First-principles data

monoclinic RbCuWS4 (P21/m) / r2SCAN+rVV10 / electron density of states mass 2.1 m_e / effective density of conduction states at 300 K 7.5e+19 per cm³ / distance to the next conduction band 0.14 eV / hole mass 1.5 m_e / hole density of states mass 1.7 m_e / effective density of valence states at 300 K 5.5e+19 per cm³
sarcopside-type Mg3(PO4)2 / r2SCAN / electron density of states mass 0.47 m_e / effective density of conduction states at 300 K 8.2e+18 per cm³ / distance to the next conduction band 1.44 eV / hole mass 7.4 m_e / hole density of states mass 14 m_e / effective density of valence states at 300 K 1.3e+21 per cm³
monoclinic TlCeAlS4 (P21/m) / r2SCAN+rVV10 / electron density of states mass 22 m_e / effective density of conduction states at 300 K 2.5e+21 per cm³ / distance to the next conduction band 0.00 eV / hole mass 0.68 m_e / hole density of states mass 1.2 m_e / effective density of valence states at 300 K 3.1e+19 per cm³
C14H10N2Se (C2/c) / r2SCAN+rVV10 / electron density of states mass 11 m_e / effective density of conduction states at 300 K 9.3e+20 per cm³ / distance to the next conduction band 0.00 eV / hole mass 6.6 m_e / hole density of states mass 7.3 m_e / effective density of valence states at 300 K 4.9e+20 per cm³
monoclinic KGaI4 (P21/c) / r2SCAN+rVV10 / electron density of states mass 2.2 m_e / effective density of conduction states at 300 K 8e+19 per cm³ / distance to the next conduction band 0.03 eV / hole mass 1.7 m_e / hole density of states mass 1.6 m_e / effective density of valence states at 300 K 5.3e+19 per cm³
monoclinic Rb6Cl5F (C2/m) / r2SCAN+rVV10 / electron density of states mass 0.44 m_e / effective density of conduction states at 300 K 7.3e+18 per cm³ / distance to the next conduction band 1.89 eV / hole mass 5.5 m_e / hole density of states mass 9.0 m_e / effective density of valence states at 300 K 6.7e+20 per cm³
triclinic C8H10Br2CdN6O2 (P-1) / r2SCAN+rVV10 / electron density of states mass 7.2 m_e / effective density of conduction states at 300 K 4.8e+20 per cm³ / distance to the next conduction band 0.01 eV / hole mass 9.0 m_e / hole density of states mass 7.8 m_e / effective density of valence states at 300 K 5.5e+20 per cm³
triclinic CaLa2CrO6 (P-1) / r2SCAN+U / electron density of states mass 3.3 m_e / effective density of conduction states at 300 K 1.5e+20 per cm³ / distance to the next conduction band of its spin 1.44 eV / hole mass 11 m_e / hole density of states mass 12 m_e / effective density of valence states at 300 K 1.1e+21 per cm³